Simulation summary

HSE06 ΔSCF on r²SCAN+rVV10 geometries run on β-Si3N4 (0001) facet functionalized with NH2 at 6.0/nm² and NH at 6.0/nm², N atom (in C4H13N2Si; bonded to 2 C and Si; one of 2 alike) of the adsorbed product of the step N-H* + SiH(NMe2)3 → N-SiH(NMe2)2* + HNMe2, coverage 0.67 per nm² (remark: its lab check passed, but had no case like this; the product may have lower forms) finished: core-level N 1s binding energy (from the vacuum level of the adsorbate-free surface, calibrated to one measured line) = 402.67 eV, core-level N 1s binding-energy shift (relative to the substrate's own line) = 2.23 eV